Simulation summary

We ran r²SCAN+rVV10 on CsTbMgTe3 [Cmcm, #63] (remark: 4f moments left out) and found that its total magnetic moment per atom is 0.00 μB per atom. When LaSI [Pbca] is calculated with DFT-r2SCAN, the total magnetic moment per atom is 0.00 μB per atom. When Ti47AuIn16 [Cm, #8] is calculated with DFT-r2SCAN (remark: the magnetic order is undecided), the total magnetic moment per atom is 0.00 μB per atom. When Ba6Ga2O [P2_1/c, #14] is calculated with DFT-r2SCAN (remark: the magnetic order is undecided), the total magnetic moment per atom is 0.12 μB per atom. When Ti5Sn2C3 [R-3m, #166] is calculated with DFT-r2SCAN, the total magnetic moment per atom is 0.00 μB per atom. We ran DFT-r2SCAN on CoSi15(CN2)8N16 [P1, #1] and found that its total magnetic moment per atom is 0.00 μB per atom. When Sc3Te [Cmcm, #63] is calculated with r²SCAN+rVV10 (remark: the magnetic order is undecided), the total magnetic moment per atom is 0.24 μB per atom. When Ni2Mn3O8 [C2/m, #12] is calculated with DFT-HSE06, the total magnetic moment per atom is 0.38 μB per atom. When La2HfSe5 [Pnma] is calculated with r²SCANh, the total magnetic moment per atom is 0.00 μB per atom. We ran revTPSS on Ta5Ga2Si [I4/mcm, #140] and found that its total magnetic moment per atom is 0.00 μB per atom. We ran DFT-r2SCAN on Rb5NdO4 [Pbca, #61] (remark: 4f moments left out) and found that its total magnetic moment per atom is 0.00 μB per atom. We ran DFT-r2SCAN on Y2RuIn [P4/mmm, #123] and found that its total magnetic moment per atom is 0.00 μB per atom. When Ca5Ac2 [I4/mmm] is calculated with DFT-r2SCAN, the total magnetic moment per atom is 0.00 μB per atom. We ran HSE06+D3 on ordered Cd0.25Zn0.75S [P-43m, #215] and found that its total magnetic moment per atom is 0.00 μB per atom. We ran DFT-PBEsol on Ni2Ga2Ge [P-3m1] and found that its total magnetic moment per atom is 0.00 μB per atom. When K4MgCl6 [R-3c, #167] is calculated with DFT-r2SCAN, the total magnetic moment per atom is 0.00 μB per atom. We ran DFT-r2SCAN on CeRh2GeSi [I4mm, #107] and found that its total magnetic moment per atom is 0.00 μB per atom. We ran r²SCAN+rVV10 on CdZn3Te4 [P-43m] and found that its total magnetic moment per atom is 0.00 μB per atom. When V2RuN [P6_3/mmc, #194] is calculated with DFT-r2SCAN, the total magnetic moment per atom is 0.00 μB per atom. We ran DFT-r2SCAN on Sc7Pt2S2 [Imm2, #44] (remark: the magnetic order is undecided) and found that its total magnetic moment per atom is 0.05 μB per atom. We ran DFT-PBEsol on β-ZrSi [Cmcm] and found that its total magnetic moment per atom is 0.00 μB per atom. When Pd6Al5 [Immm, #71] is calculated with DFT-r2SCAN, the total magnetic moment per atom is 0.00 μB per atom. When VP2O7 [P21] is calculated with r²SCAN+U (remark: the magnetic order is undecided), the total magnetic moment per atom is 0.10 μB per atom. We ran DFT-r2SCAN on SmAuGe [P6_3mc, #186] (remark: 4f moments left out) and found that its total magnetic moment per atom is 0.00 μB per atom.